Computed values

Q: What does the study of a defect (r²SCAN+rVV10, against HSE06's band edges) give for interstitial H in TaS2Cl2 (space group C2/m)?
A: The mid-gap defect formation energy in the most favourable chemical-potential limit is 1.30 eV.

Task: estimate the the study of a defect (r²SCAN, against HSE06's band edges) result for interstitial Cu in scheelite-type HfSiO4 (space group I41/a).
Answer: mid-gap defect formation energy in the most favourable chemical-potential limit 4.89 eV and formation energy of the interstitial with the Fermi level at midgap, referenced to the pure element 4.89 eV